With r2SCAN meta-GGA, we obtain for Ti<sub>2</sub>MnIr<sub>2</sub>CoAl<sub>2</sub> (P-4m2) (remark: doubtful) an electronic density of states near the Fermi level (within about 0.4 eV) of 0.355 states/eV per atom and a largest on-site spin moment of 1.502 μ_B.

With DFT (PBEsol), we obtain for neutral In on the Sb site (InSb) (site 3 of 5) in In<sub>2</sub>Al<sub>4</sub>PSb<sub>5</sub> (P1) (24-atom supercell, referenced to the pure elements) (remark: doubtful) a formation energy of 1.86 eV.

Calculations on Ta<sub>5</sub>W<sub>2</sub>VC<sub>8</sub> (Cm) with r2SCAN meta-GGA yield an electronic density of states near the Fermi level (within about 0.4 eV) of 0.334 states/eV per atom.

With TM, we obtain for Pd replacing Cu (PdCu) in TaRhCu<sub>4</sub> (F-43m) (dopant: Pd, 25%) an electronic density of states near the Fermi level (within about 0.4 eV) of 0.560 states/eV per atom.

With rev-vdW-DF2, we obtain for a (10-10)-oriented slab of Y<sub>3</sub>Sb<sub>2</sub>Te (thickness ≈ 11 Å, indexed as {211} in the underlying cubic cell) an electronic density of states near the Fermi level (within about 0.2 eV) of 0.725 states/eV per atom.

With DFT (PBEsol), we obtain for PuSbTe (100) (P4/nmm) (6.4 Å thick film) a surface energy of 1.01 J/m².

With DFT (PBEsol), we obtain for ordered Cd<sub>0.4</sub>Zn<sub>0.6</sub>S (100) (C2) (8.8 Å thick film) an IP of 5.64 eV.

Calculations on Zr<sub>4</sub>SiC<sub>2</sub> (Cmcm) with DFT (PBEsol) yield an electronic density of states near the Fermi level (within about 0.4 eV) of 0.496 states/eV per atom, a Voigt–Reuss–Hill shear modulus of 100.5 GPa, a VRH Young's modulus of 252.4 GPa, a VRH Poisson's ratio of 0.255, a longitudinal sound velocity v<sub>l</sub> (polycrystalline) of 6.979 km s⁻¹ and a transverse wave speed c<sub>T</sub> in a polycrystalline solid of 4.000 km s⁻¹.

With r2SCAN+rVV10, we obtain for Al replacing vanadium (Al<sub>V</sub>) in wakefieldite (yttrium vanadate) (1 of 6 replaced) an energy of substitution of 4.87 eV.

Calculations on Y<sub>4</sub>BSeS<sub>2</sub> (Cmmm) with PET-OMat-S (machine-learned potential) yield a transverse wave speed c<sub>T</sub> in a polycrystalline solid of 3.380 km s⁻¹ and a Debye characteristic temperature from elastic data of 400.0 K.

Calculations on tetragonal yttrium oxide chloride (P4/nmm) with r2SCAN meta-GGA yield a calculated bandgap of 5.61 eV.

Calculations on Sn<sub>2</sub>InSbSe<sub>5</sub> (Cmc2<sub>1</sub>) with r2SCAN+rVV10 yield an average electron effective mass of 0.27 m0.